First-principles data

r2SCAN ΔSCF on r2SCAN+rVV10 geometries gives a surface Ga atom (bonded to 3 N, and to N of the adsorbate; level with the adsorbate-free surface's top heavy atom; Ga-N 1.91 to 1.96 Å, Ga-adsorbate N 2.03 Å) beside the adsorbed product of the step NH3 → NH2* + H* (NH3 dissociates at a bond to H) on bare, unpassivated (10-10) GaN (adsorbate coverage of 1.01 per nm²) (remark: its lab check passed, but had no case like this; its calibration, in a metal, may not carry over; the product may have lower forms) a core-level Ga 2p3/2 binding energy (from the vacuum level of the adsorbate-free surface, calibrated to one measured line) of 1122.35 eV.

HSE06 ΔSCF on r2SCAN+rVV10 geometries predicts that a surface Ga atom (bonded to 3 As, and to O of the adsorbate; 0.3 Å below the adsorbate-free surface's top heavy atom) beside the adsorbed product of the step MeOH → OMe* + H* (MeOH dissociates at a bond to H) on bare GaAs(110) (coverage 0.74 per nm²) (remark: its lab check passed, but had no case like this; its calibration, in a metal, may not carry over; the product may have lower forms) has a core-level Ga 2p3/2 binding energy (from the vacuum level of the adsorbate-free surface, calibrated to one measured line) of 1121.64 eV.

r2SCAN ΔSCF on r2SCAN+rVV10 geometries gives a surface Ga atom (bonded to 3 O, and to N of the adsorbate; 0.1 Å above the adsorbate-free surface's top heavy atom) beside reacted SiH(NMe2)3 (split into C4H12N2Si (on Ga and O), H (on Ga) and C2H6N (on Ga)) on adsorbate-free β-Ga2O3(010) (adsorbate coverage of 0.73 per nm²) (remark: its lab check passed, but had no case like this; the surface is metastable, as it has a lower form; its calibration, in a metal, may not carry over; other products may be lower) a core-level Ga 2p3/2 binding energy (from the vacuum level of the adsorbate-free surface, calibrated to one measured line) of 1122.74 eV.